| formula | space group | method | ωp [eV] | √⟨v_F²⟩ [×10⁵ m/s] | figure of merit ρ0λ [×10⁻¹⁶ Ω m²] | minimum plasma frequency [eV] | largest principal plasma frequency [eV] | ρλ product along the best axis [×10⁻¹⁶ Ω m²] |
|---|---|---|---|---|---|---|---|---|
| orthorhombic BaCa₂PdO₅ | Immm, No. 71 | DFT (r2SCAN) | 0.51 | 1.84 | 442 | 0.18 | 0.82 | 194 |